Simulation summary

Zn8Be24PdTe31 in R3m, (11-20) surface | DFT-r2SCAN | surface energy: 0.38 J/m^2
monoclinic AlAu$_3$Pt$_5$ in C2/m | DFT-r2SCAN | density: 18.56 g/cm3 | energy above the lowest-energy combination of other phases: 59 meV/atom | cohesive energy (E$_{coh}$): 4.97 eV per atom | DOS(E$_F$): 0.57 per eV per atom
orthorhombic Ni$_4$YSi (110) in Cmmm | DFT-r2SCAN | r2SCAN E$_{ads}$(NH$_3$, molecular): -0.94 eV
monoclinic Al$_9$Ir$_2$ in P2$_1$/c | DFT-r2SCAN | modulus of elasticity in shear: 82 GPa | elastic modulus: 201 GPa